First-principles data

* C₂H₇N₃O₂ [P1̄]: DFT-LDA (remark: doubtful: it includes the strain energy of another functional's geometry) formation energy per atom -0.45 eV/atom
* C9H7As3 [P-1]: rVV10 formation energy per atom 0.30 eV/atom
* GaN₅Sc₂Y₂ [R3̄m]: PET-OMat-S (machine-learned potential) formation energy per atom -1.43 eV/atom
* HfMg₂Pb [P4/mmm]: MACE-MPA-0 (machine-learned potential) formation energy per atom 0.01 eV/atom